{"formula": "(101)-oriented alpha-cristobalite SiO2 with a silanol number of 4.9 OH/nm2 (all single silanols)", "case": "reaction O-H* + SiMe(OMe)3 + H2O → O-SiMe(OMe)2* + MeOH + H2O (first ligand exchange), simulation box cross-sectional area: 1.63 nm2", "xc": "r²SCAN+rVV10", "zero-point correction to the barrier height measured from the adsorbed reactants [eV]": -0.06, "zero-point energy correction to the transition-state energy relative to the separated reactants [eV]": 0.08, "zero-point correction to the co-adsorption energy of both molecules before reaction [eV]": 0.14, "ZPE contribution to ΔE_rxn (separated products relative to separated reactants) [eV]": -0.02}